First-principles data

ordered Hf0.5Zr0.5O2 [Cmmm] by PBEsol -> enthalpy of formation -3.6 eV atom⁻¹
GeSi2O6 [C222], +3.6% (100) biaxial strain, out-of-plane dimension fixed by PBEsol (remark: doubtful) -> mh* (harmonic average over directions) 2.765 m0
CsAu3S2 [P-3m1] by PBEsol -> Debye temperature from elastic wave velocities 92.81 K
ordered Sn0.5Si0.5O2 [Cmmm] by PBE -> mh* (harmonic average over directions) 1.415 m0